Calculated properties

r2SCAN+rVV10 run on non-crystalline Si3N4 with 4.3 surface NH2 and 4.3 surface NH per square nanometer, bis(ethylcyclopentadienyl)ruthenium adsorbed on a full inhibitor layer of trichloro(propyl)silane (bound by Si(nPr)Cl3 + H* → SiC3H7Cl2* + HCl; 2.6 per nm²), simulation cell cross-section 1.16 nm² (remark: one patch of a glass that a learned potential made; the slab has a lower form) finished: shortest distance from the molecule's H to an inhibitor's Cl = 2.69 angstrom, precursor Ru height above the top non-hydrogen atom of the undisturbed layer = 0.9 angstrom, net QTAIM (Bader) charge of the adsorbed species = 0.01 e